Simulation summary

formula  system  functional  remark  result
post-reaction complex of the ligand exchange HfH₂Cl₂ + SiH₄ → HfH₃Cl + SiH₃Cl in the gas phase  2S+1 = 1  ωB97X-D3(BJ)  -  molar entropy at 298 K and 1 bar referenced to the isolated reactants -142.4 J/(mol K); d(Hf–Si) of the additional bond between the reactants 2.82 Å; Mayer bond order (MBO) of the additional Hf–Si bond linking the reactants 0.32; d(Hf–H) of the additional bond between the reactants 2.18 Å; Mayer bond order (MBO) of the additional Hf–H bond linking the reactants 0.20; Hirshfeld charge of the first reactant fragment -0.03 e
bilayer of ZrSSe (S-Zr-Se from the bottom) in AbC BaC stacking  bottom-up stacking notation, uppercase anions  rev-vdW-DF2 with spin-orbit coupling  not checked against measurements  absolute Γ-point VBM position (referenced to the vacuum above) -5.892 eV; wavefunction weight on layer 1 from the bottom at the valence band edge E_v 17 %; wavefunction weight on layer 2 from the bottom at the valence band edge E_v 83 %; conduction band minimum at M relative to the top vacuum level -5.443 eV; layer 1 character of the conduction-band minimum (bottom layer = 1) 99 %; layer 2 character of the conduction-band minimum (bottom layer = 1) 1 %